Simulation summary

## COOH adsorbed on the (10-15) surface of ruthenium precovered with 1.2 dmbd per nm², 1.69 nm² cell, dmbd: 2,3-dimethylbutadiene
RPBE//rev-vdW-DF2 results
remark: the same calculation in rev-vdW-DF2 missed its lab check on clean surfaces; the clean surface's cell may differ in width
change in adsorption energy from the clean surface (positive if weaker): 0.04 eV